[PET-OMAD-S (machine-learned potential)] TiCu3 (P63/mmc): ΔHf = 0.0 eV atom⁻¹